Formula & Symmetry & Case & Method & Vacuum work function [eV] \\
\hline
(001) Zr3CoGe2 surface & Pnma, No. 62 & 10.4 Å thick layer & r2SCAN meta-GGA & 4.06 \\